Relaxed structures from a DFT study of Zn on Hf's site near the interface of amorphous HfO2 on amorphous InGaZn4O7

They can include metastable forms and reference structures, such as a clean host or a free molecule. Learned potentials proposed many of the starting structures, and made any amorphous part.

A periodic cell (Ga22Hf79In22O314Zn89), relaxed in HSE06:
526
Lattice="11 11 0 -11 11 0 0 0 26.5684" pbc="T T T"
O -6.613 8.605 0.111
O 4.411 8.615 0.085
O -0.06 18.113 0.539
O 2.966 6.475 0.62
O -0.044 7.113 0.555
O 2.941 17.47 0.646
In 1.478 2.525 0.847
In 1.495 13.508 0.847
O -4.24 8.961 0.92
O 6.796 8.966 0.876
O -1.29 9.494 0.891
O -1.272 20.497 0.872
Zn 0.149 10.794 1.046
Zn 0.171 21.791 1.043
Zn -3.66 7.099 1.119
Zn -3.652 18.095 1.085
O -4.838 5.545 1.323
O -4.825 16.538 1.297
Zn -8.135 8.372 1.426
Zn 2.866 8.383 1.362
O 1.87 9.977 1.44
Zn -5.111 12.796 1.424
Zn 5.909 12.79 1.417
O 1.279 15.468 1.449
O 1.321 4.489 1.466
O -9.128 9.971 1.488
O -5.839 10.979 1.506
O 5.171 10.975 1.485
In -3.027 10.504 1.565
In 7.999 10.509 1.55
Zn 4.418 6.008 1.937
O -0.124 1.592 2.009
O -0.128 12.585 2.018
Zn 4.416 17.032 1.97
Zn 3.33 11.066 2.142
Zn -0.823 7.919 2.196
Zn -7.678 11.075 2.17
Zn -0.833 18.917 2.177
O -3.183 12.433 2.266
O 7.829 12.43 2.27
Zn -5.467 9.153 2.511
Zn 5.559 9.173 2.454
O -8.371 12.879 2.477
O 2.632 12.866 2.472
O -5.624 14.248 2.568
O 5.406 14.212 2.601
O -2.107 4.122 2.681
Zn -4.087 4.363 2.705
O -2.114 15.11 2.703
Zn -4.092 15.368 2.705
Ga -1.691 2.363 2.752
O -2.565 7.243 2.787
O 4.253 7.832 2.801
Ga -1.697 13.351 2.765
O -2.573 18.231 2.774
O -6.776 7.814 2.869
Zn 1.486 5.186 3.22
Zn 1.471 16.169 3.196
O 3.467 5.465 3.623
O -3.947 9.958 3.574
O 7.058 9.956 3.552
O 3.451 16.423 3.608
Zn 0.99 1.859 3.72
O 0.123 6.509 3.662
Zn 0.986 12.847 3.719
In -7.261 14.227 3.745
In 3.739 14.213 3.739
O 0.113 17.5 3.66
O -0.713 9.17 3.925
O -0.743 20.162 3.918
O -7.012 10.583 4.019
O 3.992 10.567 3.984
In -1.964 5.701 4.124
In -1.964 16.698 4.129
O 1.738 3.545 4.438
Zn -2.773 8.681 4.441
Zn 8.207 8.655 4.404
Zn -5.214 11.227 4.404
Zn 5.783 11.219 4.393
O 1.725 14.534 4.425
O -1.033 1.878 4.487
Ga 3.707 7.137 4.501
O -1.039 12.869 4.503
O -3.916 4.87 4.623
O 2.219 8.346 4.631
O -3.924 15.884 4.627
Ga 3.618 18.052 4.596
O 2.185 19.353 4.593
Zn -0.851 10.934 4.749
Zn 10.141 10.94 4.712
Ga 0.422 7.942 4.783
Ga 0.4 18.944 4.776
O -5.975 13.09 5.04
O 5.001 13.072 5.047
O -9.722 11.307 5.094
O 1.291 11.316 5.108
Ga -8.263 10.032 5.176
Ga 2.757 10.051 5.178
Zn -4.627 14.374 5.523
Zn 6.354 14.361 5.501
O -2.737 7.185 5.665
O -5.952 7.395 5.694
O 5.07 7.422 5.678
O -2.726 18.192 5.671
O -0.976 4.944 5.849
Zn 1.019 4.66 5.94
Zn 1.045 15.693 5.908
O -0.964 15.963 5.863
Zn -1.443 3.051 6.091
Zn -4.485 6.142 6.075
O -2.099 10.396 6.125
O 8.912 10.443 6.115
Zn -1.429 14.06 6.103
Zn -4.484 17.151 6.096
O 2.379 17.089 6.269
O 2.288 6.029 6.416
O -4.985 10.855 6.387
O 6.035 10.866 6.372
O 0.04 7.917 6.567
O 0.08 18.929 6.579
Ga 1.192 1.333 6.659
Ga 1.185 12.366 6.66
O -3.223 13.419 6.744
O 7.766 13.431 6.741
Zn -5.636 8.98 6.767
Zn 5.366 9.004 6.779
Zn -6.318 12.318 6.776
Zn 4.671 12.293 6.782
O 0.446 2.964 6.934
O -7.703 9.503 6.89
O 3.388 9.612 6.873
O 0.468 14.015 6.928
O -5.64 15.532 6.916
O 5.355 15.516 6.897
Ga -3.305 11.502 6.952
Ga 7.693 11.525 6.952
In -1.551 6.561 7.314
In -1.544 17.566 7.331
Zn -0.824 20.565 7.347
Zn -0.785 9.565 7.396
O -8.136 12.127 7.403
O 2.844 12.177 7.426
Zn 3.688 5.276 7.529
Zn 3.708 16.311 7.497
Zn 1.892 7.552 7.633
Zn 2.008 18.664 7.553
O 0.152 0.259 7.73
O 0.065 11.347 7.706
O -3.371 5.526 7.982
O -3.372 16.541 8.018
O -4.65 8.349 8.367
O 6.333 8.354 8.388
In 6.575 14.67 8.433
Ga -8.327 10.459 8.482
Ga 2.679 10.468 8.46
O -5.75 13.034 8.51
O 5.245 13.028 8.509
In -4.42 14.674 8.453
Zn 0.641 3.881 8.732
O -0.333 5.562 8.714
O 1.421 9.119 8.727
Zn 0.651 14.901 8.73
O -0.328 16.577 8.748
O -1.622 19.396 8.733
O -1.588 8.392 8.782
O -3.31 11.261 8.759
O 7.71 11.271 8.756
O 3.521 17.896 8.837
O 2.603 4.144 8.946
O 3.479 6.91 8.91
O 2.613 15.17 8.922
O 1.492 20.071 8.867
Zn -7.664 13.363 9.228
Zn 3.311 13.364 9.214
Ga 0.238 11.934 9.449
Ga 0.266 0.911 9.457
Zn -6.356 8.358 9.493
Zn 4.629 8.364 9.51
In -4.256 6.488 9.586
O -6.794 10.255 9.611
O 4.182 10.26 9.616
Zn -5.234 11.531 9.609
Zn 5.723 11.561 9.655
In -4.26 17.459 9.654
O -0.315 2.573 9.817
In -3.241 9.361 9.832
In 7.687 9.353 9.802
O -8.933 11.782 9.832
O 2.038 11.771 9.826
O -0.276 13.611 9.852
O -5.655 15.902 10.052
O 5.368 15.927 10.054
In -0.091 19.922 10.248
In 0.008 8.965 10.314
Ga -0.72 5.948 10.445
O -0.915 10.901 10.384
O 10.137 10.859 10.391
Zn 8.27 12.367 10.421
O -3.616 14.123 10.426
O 7.355 14.127 10.406
In 3.285 5.541 10.492
Zn -2.718 12.348 10.471
In 3.318 16.53 10.463
Ga -0.716 16.909 10.486
O -2.571 6.138 10.858
O -4.858 8.036 10.864
O 6.032 7.963 10.895
O -2.559 17.101 10.904
O 0.566 7.104 11.022
O 4.063 13.101 11.038
O -4.077 10.995 11.106
O 6.921 10.994 11.09
O -6.908 13.093 11.053
O 0.498 18.145 11.082
Zn -5.423 14.361 11.38
Zn 5.552 14.363 11.371
O -2.008 8.895 11.541
In -7.652 11.007 11.538
In 3.282 10.954 11.547
O -2.08 19.862 11.477
Zn -2.583 4.284 11.613
O -0.594 4.56 11.687
Zn -2.556 15.255 11.666
O -0.55 15.558 11.748
Zn -0.236 2.632 11.776
O 1.526 9.77 11.751
Zn -0.212 13.626 11.809
O 3.709 18.068 11.907
O -9.384 9.867 11.962
O 2.298 4.6 12.086
O 2.352 15.622 12.122
Zn 2.029 19.005 12.148
O 3.683 6.902 12.179
Zn 9.429 10.611 12.233
Zn 2.023 8.007 12.309
Zn -1.486 10.632 12.29
O -1.893 12.604 12.349
O 9.081 12.597 12.29
Zn -8.234 13.692 12.414
Zn 2.75 13.655 12.426
Zn -2.731 7.396 12.501
Ga -5.824 7.995 12.526
O 4.749 9.748 12.546
Ga 5.16 7.941 12.648
O -6.263 9.781 12.622
Zn -2.664 18.379 12.559
Zn 6.4 10.785 12.935
O 1.03 1.862 12.982
Zn 0.572 5.418 13.031
Zn -4.615 10.844 12.952
O 1.018 12.809 13.03
Zn 0.55 16.46 13.129
O -5.854 15.039 13.179
O 5.143 15.006 13.2
O 6.594 7.022 13.428
O -4.487 7.071 13.422
O 3.761 11.961 13.431
O -2.846 4.105 13.538
O -7.269 11.986 13.459
Zn 3.487 5.195 13.621
O -2.792 15.111 13.6
Zn -9.957 10.888 13.693
Zn 3.463 16.02 13.71
O 1.24 7.069 13.805
O 6.544 12.606 13.814
O -4.439 12.665 13.786
O 1.427 18.14 13.769
O -1.567 6.676 13.89
Zn 1.047 10.858 13.894
Ga -2.694 13.286 13.92
Ga 8.266 13.274 13.855
O -1.404 17.641 13.904
O -0.789 20.969 13.871
Zn -4.519 5.12 13.975
O -0.807 10.04 14.019
Zn -4.492 16.098 13.978
O 2.341 9.509 14.33
O 7.196 9.598 14.297
O -3.826 9.655 14.339
O 2.965 3.254 14.419
Zn -0.391 8.117 14.383
Zn -0.235 19.126 14.36
Zn 4.154 10.22 14.53
O 2.927 14.163 14.456
O -0.09 4.254 14.606
Zn -6.946 10.298 14.606
O 4.606 8.187 14.717
Hf 4.805 13.218 14.696
Hf -6.191 13.278 14.679
O -0.072 15.238 14.674
O -6.454 8.238 14.772
O -8.83 9.738 14.906
Hf 1.148 2.718 14.983
Hf 1.114 13.614 15.038
O 9.306 12.529 15.175
O -1.606 12.562 15.245
Hf -1.741 5.243 15.3
O 3.074 5.866 15.428
Hf 2.464 7.835 15.391
Hf 8.774 10.318 15.385
Hf -2.314 10.413 15.429
Hf -1.705 16.25 15.377
Hf 2.586 18.742 15.42
Hf -4.485 7.897 15.518
Hf 6.533 7.852 15.534
O 3.129 16.787 15.455
O -3.732 5.948 15.613
O -10.011 11.89 15.612
O -3.715 16.9 15.635
O 1.242 11.768 15.688
O -6.329 11.724 16.02
O 4.739 11.654 16.033
O -5.903 14.819 16.036
O 5.085 14.777 16.053
O -2.47 19.325 16.11
O -2.848 3.761 16.191
O 0.546 8.138 16.15
O -2.322 8.527 16.15
O 0.666 18.859 16.176
O -2.818 14.752 16.263
O -3.653 11.652 16.367
O 7.556 11.456 16.554
O -0.691 20.963 16.59
O 1.821 3.374 16.809
O 1.774 14.427 16.817
Hf -9.664 10.316 16.888
O -5.594 6.606 17.009
O 5.375 6.583 17.015
O -5.074 9.146 17
Zn 2.181 10.675 17.011
Hf 3.36 4.717 17.075
O -1.234 6.011 17.079
O 2.988 8.902 17.07
O 5.936 9.103 17.051
Hf 3.396 15.679 17.138
O -8.087 8.804 17.195
Hf 8.738 13.085 17.202
O -1.162 16.954 17.212
O -1.257 10.556 17.316
Hf -2.384 13.061 17.271
Hf -4.392 4.73 17.361
Hf -4.445 15.762 17.371
Hf -0.856 19.018 17.49
Hf -0.791 7.93 17.596
Hf -5.2 11.117 17.622
Hf 5.877 11.072 17.677
O -0.766 3.503 18.024
O -0.809 11.759 17.985
O -9.034 11.747 18.085
Hf -6.509 7.946 18.177
Hf 4.464 7.963 18.152
O -0.861 14.265 18.223
O -0.849 1.03 18.273
O 2.942 6.303 18.296
O 7.264 13.877 18.319
O 3.018 17.282 18.338
O 2.246 11.973 18.354
O -3.778 13.99 18.393
Hf 0.902 2.33 18.506
O -6.168 15.309 18.48
O 4.906 15.304 18.497
Hf 1.066 13.428 18.561
O 0.329 20.446 18.647
O -3.328 5.798 18.772
O -3.447 11.41 18.834
O -3.37 16.876 18.767
O -2.383 8.551 18.865
O 0.132 9.259 18.913
O -2.232 19.677 18.905
O -6.254 9.892 18.955
O 4.686 9.929 18.952
O 7.499 11.283 19.02
O 0.168 6.616 19.144
O 2.277 3.832 19.224
Hf -1.434 5.076 19.176
O -5.91 12.503 19.186
O 5.158 12.53 19.239
O 2.362 14.887 19.211
Hf -1.557 16.024 19.22
O 0.393 17.97 19.353
Hf -1.686 10.439 19.572
Hf 9.373 10.612 19.562
O -5.413 7.4 19.842
O 5.596 7.464 19.807
Hf 1.799 5.691 20.067
Hf -6.845 14.25 20.058
Hf 4.237 14.273 20.098
Hf 1.851 16.741 20.105
Hf 7.645 7.683 20.241
Hf -3.373 7.588 20.271
Hf -3.819 12.99 20.301
Hf 7.218 12.991 20.312
O -2.339 3.604 20.383
Hf 1.065 19.785 20.378
O 0.624 1.989 20.507
Hf -6.648 10.975 20.54
O 0.613 13.062 20.523
O -2.452 14.709 20.492
O 2.695 7.589 20.63
Hf 1.116 8.934 20.556
O -8.599 10.324 20.557
Hf 4.366 11.037 20.555
O -1.984 12.183 20.648
O 2.407 10.431 20.655
O -0.082 15.704 20.677
O 2.741 18.584 20.707
O -0.064 4.648 20.758
O 8.985 12.11 20.853
O -1.999 17.425 20.876
O -2.02 6.358 20.951
O -0.151 10.451 21.13
O -5.147 14.4 21.098
O 5.93 14.445 21.114
O -0.128 21.341 21.058
O 3.544 5.005 21.166
O -2.621 9.497 21.228
O -7.667 12.672 21.163
O 3.373 12.751 21.205
O 3.573 16.003 21.223
O 8.339 9.509 21.277
O -4.806 11.476 21.359
O 6.164 11.535 21.445
Hf -0.985 2.724 21.578
Hf 4.676 7.389 21.647
Hf -1.028 13.734 21.566
Hf -6.311 7.39 21.697
O 4.724 9.453 21.849
Hf -9.415 11.72 21.831
O -6.297 9.459 21.896
Hf 1.586 11.866 21.873
O -0.056 7.976 22.069
O 6.704 7.957 22.122
O -0.048 18.982 22.066
O -4.287 8.002 22.153
O 1.389 5.932 22.307
O 1.382 16.91 22.314
Hf -0.798 16.91 22.44
Hf -0.788 5.863 22.471
O -5.218 5.899 22.646
O 5.708 5.874 22.624
O -3.17 13.483 22.638
Hf -4.416 10.035 22.709
Hf 6.611 10.012 22.672
O 7.853 13.537 22.682
Hf -1.12 20.859 22.842
O -0.15 1.151 22.946
Hf -1.094 9.854 22.886
O 1.709 14.184 22.93
Hf -4.462 15.067 22.926
O 1.742 3.251 22.964
O -9.366 9.717 22.998
O 1.57 9.69 23
O -0.183 12.214 22.963
Hf 6.544 15.071 22.992
Hf 2.959 4.679 23.116
Hf 2.913 15.635 23.14
O -0.697 3.925 23.213
O -0.717 14.963 23.18
O 3.561 7.301 23.346
O -2.745 16.497 23.378
O 3.569 18.267 23.377
Hf 1.541 18.701 23.446
O -2.718 5.477 23.468
Hf 1.524 7.675 23.481
O -2.714 10.888 23.519
O 8.276 10.875 23.548
O -6.378 14.483 23.618
O 4.608 14.494 23.634
O -2.164 8.273 23.797
O -8.632 11.989 23.773
O 2.388 11.962 23.79
O -2.172 19.264 23.77
Hf -3.888 7.08 24.095
Hf -3.896 18.075 24.073
O -5.269 11.587 24.191
O 5.721 11.616 24.248
Hf 0.547 2.463 24.491
O -0.051 6.715 24.494
O -4.937 8.892 24.492
O 6.064 8.895 24.461
Hf 0.493 13.486 24.517
O -0.045 17.729 24.462
Hf -3.263 12.497 24.633
Hf 7.763 12.5 24.636
O -0.224 20.669 24.729
O 2.445 5.693 24.827
O -0.232 9.686 24.778
Hf -6.94 12.882 24.836
O 2.441 16.663 24.846
Zn -1.859 4.123 24.908
Hf 4.065 12.881 24.859
O -3.822 14.581 24.917
Zn -1.886 15.159 24.87
Hf -9.157 10.425 24.985
Hf 1.837 10.428 25.004
O 7.172 14.561 24.981
O -1.453 2.094 25.106
O -1.488 13.11 25.116
O 5.601 6.116 25.234
O -5.402 6.117 25.252
O 2.146 8.411 25.282
O 2.14 19.404 25.267
Hf 3.917 7.16 25.44
Hf -7.102 7.141 25.469
O 2.412 2.902 25.594
O 2.371 13.92 25.569
Hf -1.152 19.094 25.628
O 0.001 4.096 25.749
Hf -1.158 8.095 25.664
O -7.327 11.018 25.732
O -0.051 15.133 25.72
O 3.661 11.026 25.762
O -2.816 7.006 25.918
O -2.806 17.978 25.882
O 0.831 0.88 26.039
Hf 5.57 10.191 26.032
O 0.812 11.893 26.042
Hf -5.445 10.17 26.058
Zn -5.083 15.396 26.236
O -3.711 11.353 26.282
O 7.293 11.382 26.298
O -5.856 13.585 26.344
Zn 5.901 15.403 26.267
Hf 1.096 5.644 26.395
O 5.078 13.617 26.391
Hf 1.079 16.642 26.392
